Compound	Symmetry	System	measured	Theory	Remark	Result
orthorhombic Mg2OS	#59	P replacing S (P_S), site fraction 1/8	-	DFT-PBEsol	-	total spin moment m_s of the cell 1 μ_B; max. atomic spin moment m_s 0.375 μ_B
orthorhombic PtFeCaSr3O8	#38	-	-	DFT-r2SCAN	doubtful: the cell and its end members may not have kept one structure	E_mix (ref. Sr4FePtO8 and Ca4FePtO8, both Cmmm) 8.868 meV per atom
LiSnBr3	Cmc21	-	-	DFT (LDA)	-	effective mass of electrons 0.70 m0
monoclinic PdPtSi2	#11	(0 1 0) slab, 5.3 Å thick	-	DFT-PBEsol	-	surface formation energy 1.65 J m⁻²
orthorhombic NiPtRuV	#47	Nb replacing vanadium (Nb_V), site fraction 1/8	-	DFT-r2SCAN	-	substitutional energy -0.34 eV
tetragonal In2Ba3O4S2	#139	neutral vacant S site (Vac_S), 33-atom supercell, elemental reference states	-	DFT-r2SCAN	-	defect formation enthalpy ΔH_f 2.71 eV
MgCdZn2O4	P2/m	neutral Mg vacancy, 32-atom cell, from the pure elements	-	DFT (LDA)	doubtful: it includes the strain energy of another functional's geometry	defect formation enthalpy ΔH_f 6.06 eV
D019 Fe3Ge	-	(10-11) slab, 12.0 Å thick	-	DFT-r2SCAN	-	D(E) averaged from about 0.2 eV below to about 0.2 eV above E_F 0.581 states/eV per atom; spin polarisation of the electronic states near the Fermi level -30.65 %; max. atomic spin moment m_s 2.965 μ_B
Rh3Pt	P4/mmm	(110) surface, 7.6 Å film	-	DFT-PBEsol	-	WF 5.37 eV
cubic IrFeTa6	#200	-	-	PET-OMat-S (machine-learned potential)	-	incompressibility 214 GPa
TiIrAl2	I-4m2	(100) surface, 9.7 Å film	-	DFT-PBEsol	-	WF 4.40 eV
double perovskite RuGdSr2O6	-	neutral Gd on the Ru site (Gd_Ru), 40 atoms/cell	-	PBEsol+DMFT	not the ground state	largest long-lived d-shell local moment in the paramagnetic state 2.186 μ_B; largest instantaneous d-shell magnetic moment 2.549 μ_B
cubic Cr23C6	#225	-	formation enthalpy -328.4 kJ/mol (cubic, 298 K)	mBEEF	-	formation enthalpy 0.19 eV per atom
CuPt-ordered GaP0.5As0.5	-	(11-20) slab, 7.8 Å thick	-	DFT-PBEsol	-	surface formation energy 0.75 J m⁻²
Pd6SnTe2	Cm	-	-	r²SCAN+SOC	-	D(E) averaged from about 0.4 eV below to about 0.4 eV above E_F 0.438 states/eV per atom
orthorhombic Cu2Li3Ni7	#25	-	-	DFT-r2SCAN	-	mean separation ⟨d⟩ between lithium and its 12 closest neighbors 2.516 Å